Calculations on NbTi3Si2Ge2 [Pm] with PBEsol (remark: without LO-TO splitting) yield a highest zone-center phonon frequency of 394 cm⁻¹.